ωB97M-V/SMD//B3LYP-D4 with no outer waters run on [In(C3H4N2)2(H2O)4]3+ cation in aqueous media, octahedral, singlet, ligand bound by 2 ring N, protonated at ring N ×2; ligand, in any protonation state: imidazole finished: In partial atomic charge (IAO) = 1.62 e, mean intrinsic atomic orbital charge per imidazole ligand = 0.33 e, IAO charge per coordinated H2O (avg.) = 0.18 e, IAO partial charge of the most positively charged hydrogen atom = 0.443 e